Computed values

According to DFT-HSE06, the (001) facet of Cs₂HgBr in Cmcm (d_slab = 7.7 Å) has a vacuum work function of 1.94 eV.
At the r2SCAN+SOC level, a Nb atom occupying a Ta lattice site (Nb_{Ta}) in Ti₃TaRu₂ in P4/mmm (1 out of 4) shows a mean density of states in a window of roughly ±0.4 eV centred on E_F of 0.611 states/eV per atom.